Calculations on dreyerite (BiVO4) ((001)-plane biaxial strain: -0.8%) with r²SCAN yield an ε(0) of 43. Experiment gives unstrained BiVO4 (monoclinic scheelite) a static permittivity of 68 (ceramic, at microwave frequency).
Calculations on CoAsO4 (C2/m) (biaxially strained by +2.4% in the (100) plane, cell otherwise fixed) with rVV10 (remark: without LO-TO splitting) yield a top zone-centre optical mode of 598 cm⁻¹.